{"compound": "Ce2Pd2In", "space_group": "P4/mbm", "method": "PBEsol", "electronic DOS in a window of about ±0.2 eV centered on the Fermi energy [states/eV per atom]": 2.353, "highest spin magnetic moment among all atomic sites [μB]": 0.238}
{"compound": "Cs2Ni3S4", "space_group": "Fmmm", "system": "(110) surface, 5.0 Å film", "method": "r2SCAN", "net magnetic moment μ [μB/atom]": 0.2}
{"compound": "C15 Ni2Yb", "method": "AM05", "electronic DOS in a window of about ±0.4 eV centered on the Fermi energy [states/eV per atom]": 0.804}
{"compound": "ScYAs", "space_group": "P4/nmm", "system": "(101)-oriented surface, 7.2 Å thick", "method": "PBEsol", "electronic DOS in a window of about ±0.2 eV centered on the Fermi energy [states/eV per atom]": 1.274}